We ran transition-state theory on r²SCAN+rVV10 on the ligand transfer O* + MoF6 → O-MoF5* + F*, which hands F to a top Hf atom (originally bonded to 6 O) on clean (1̄11) facet of m-HfO₂ (simulation cell with a 1.31 nm² cross-section parallel to the surface) (remark: not checked against measurements; a higher saddle may lie on the way) and found that its lg(k/s⁻¹) at 150 °C, reactant already adsorbed is 10.8, its lg(k/s⁻¹) at 250 °C, reactant already adsorbed is 11.1 and its lg(k/s⁻¹) at 350 °C, reactant already adsorbed is 11.4.
When lithium incorporated on the zinc sublattice in monoclinic InGaZnO₄ [#10] (Ga and Zn ordered in rows, charge 0, spin 1/2, about C1 symmetry, nucleus: Li with 4 O at 1.95 to 2.03 Å, part of the defect, 2.03 Å from the atom with the most spin) is calculated with DD-PBE0 on HSE06 geometries, the ⁷Li Fermi contact coupling A_iso is -2.92 MHz, the dipolar HFCC A_dip of ⁷Li (A∥ = A_iso + 2A_dip) is 2.53 MHz, the nuclear quadrupole coupling constant of lithium-7 is -0.13 MHz and the integrated spin magnetization in the atom's Voronoi volume is -0.005 electrons.
We ran r²SCAN+rVV10 on H2 adsorbed on a full inhibitor layer of 2,2,6,6-tetramethyl-3,5-heptanedione (enol) (bound by Hthd + OH* → C11H19O2* + H2O; 1.4 per nm²) on amorphous SiO₂ with 4.1 OH per 100 Å² of surface (cell footprint 1.45 nm²) (remark: one patch of a glass that a learned potential made; the reference surface relaxed to a lower form; the slab has a lower form) and found that its adsorption-induced dipole moment per cell, positive if its positive end points away from the surface is -0.03 e Å, its ZPE correction to E_ads is 0.07 eV and its harmonic ΔS of adsorption at 250 °C and 1 bar is -87 J/(mol K).
When Mo(NtBu)2(NMe2)2 adsorbed on Ru(0001), with a quarter layer of O in hcp hollows (2×2) (coverage 0.57 per nm², intact) is calculated with r²SCAN+rVV10, the sum of the net atomic Bader charges over the adsorbate is 0.14 e and the Δφ upon adsorption is -1.52 eV.
When a surface Mo atom (bonded to 2 O and 10 Mo, and to S of the adsorbate; 1.1 Å below the adsorbate-free surface's top heavy atom) beside reacted H2S (split into SH (on Mo) and H (on Mo)) on p(2×1)-O/Mo(110) (0.5 ML, threefold hollow) (adsorbate coverage of 0.89 per nm²) is calculated with RPBE ΔSCF on r²SCAN+rVV10 geometries (remark: other products may be lower), the molybdenum 3d5/2 electron binding energy below the Fermi level after calibration against a single experimental peak is 228.25 eV and the ΔBE(Mo 3d5/2) vs. the substrate peak is 0.35 eV.
We ran rev-vdW-DF2 on the band of the symmetric N-C stretch of CH3 bonded to N (mixed with the rock of CH3 bonded to N; 2 modes per cell) at the reacting site after the step Si-H* + HfCp(NMe2)3 → Si-Hf(C5H5)(NMe2)2* + HNMe2 on (2×1)-reconstructed Si(100) surface with each dimer atom capped by a single H (cell covering 1.2 square nanometres) (remark: the product may have lower forms) and found that its d_avg of the bonds involved in the stretching mode is 1.457 Å.
When a Ga atom (bonded to 5 O; to 4 O without the defect; 2.48 Å from the defect) at interstitial H (charge -1; as a hydroxyl; nearest metals Ga at 2.0 Å, Ga at 2.5 Å, Ga at 2.5 Å, Ga at 3.1 Å and Ga at 3.7 Å) in amorphous Ga2O3 is calculated with r2SCAN (remark: not checked against measurements; a learned potential made the glass; metals trap two of the electrons, and in HSE06 such forms are almost never as stable as charge +1; without the cell's charged background, about 0.2 eV higher per unit of positive charge; with the core hole its sign may differ), the Ga 1s binding energy shift without final-state effects, relative to the Ga average in the defect-free film is 0.11 eV and the Ga 1s BE shift (initial state only, same atom, defective minus pristine) is 0.12 eV.
We ran r2SCAN on a Ga atom (bonded to 4 O; 3.44 Å from the defect) at an O vacancy (charge +2; the missing O was bonded to 2 In and 2 Zn; nearest metals Zn at 2.2 Å, In at 2.4 Å, In at 2.5 Å, Zn at 2.7 Å and Ga at 3.4 Å) in amorphous indium gallium zinc oxide with an atomic ratio of In:Ga:Zn = 3:1:1 (remark: not checked against measurements; a learned potential made the glass; without the cell's charged background, about 0.2 eV higher per unit of positive charge; with the core hole its sign may differ) and found that its Ga 1s binding energy shift without final-state effects, relative to the Ga average in the defect-free film is -0.23 eV and its Ga 1s BE shift (initial state only, same atom, defective minus pristine) is -0.01 eV.
We ran binary-encounter-Bethe (BEB) theory on Hartree-Fock orbitals with an ωB97M-V threshold on gaseous SiCpF2 (name: (cyclopentadienyl)difluorosilicon) (remark: not checked against measurements) and found that its 70 eV total electron ionisation (EI) cross-section is 14.4 Å², its 100 eV total electron ionisation (EI) cross-section is 14.4 Å², its 200 eV total electron ionisation (EI) cross-section is 11.8 Å², its 500 eV total electron ionisation (EI) cross-section is 7.16 Å² and its 1000 eV total electron ionisation (EI) cross-section is 4.40 Å².
When the band of the Si-H stretch of SiH3 bonded to Si (the higher in wavenumber of 2 such; one mode per cell) at the reacting site after the step SiH4(g) → SiH3* + H* (at an atom of a step's edge and the lower terrace's nearest (bare Si and bare C); with very narrow terraces) on otherwise H-covered 4H-SiC(000-1) with bilayer steps (cell covering 2.6 square nanometres) is calculated with PBEsol (remark: the product may have lower forms), the d_avg of the bonds involved in the stretching mode is 1.502 Å.
When the fragmentation of a C6 chain adsorbed on Si-terminated Mo₃Si(110) into surface-bound CCCCC and adsorbed atomic carbon (chain-C6: a chain of bare carbon atoms) is calculated with harmonic transition-state theory on optB88-vdW//rev-vdW-DF2 (remark: the same calculation in rev-vdW-DF2 missed its lab check on barriers), the log10 of the forward rate coefficient in s⁻¹ at 200 °C is 2.4, the log10 of the forward rate coefficient in s⁻¹ at 300 °C is 4.4, the log10 of the forward rate coefficient in s⁻¹ at 400 °C is 5.7 and the log10 of the reverse rate coefficient in s⁻¹ per surface site at 300 °C, for unit coverages of the reacting species is 8.1.
We ran r²SCAN+rVV10 on EtCOOH adsorbed on bare θ-TaN(0001), ending in Ta (molecular adsorption, coverage 1.12 nm⁻²) (remark: the surface is metastable, as it has a lower form; at best metastable, as a reacted form is lower in r2SCAN+rVV10) and found that its shortest O_ads–Ta_surf bond distance is 2.11 Å, its shortest C_ads–Ta_surf bond distance is 2.19 Å and its largest change in C–O bond distance upon adsorption is 0.330 Å.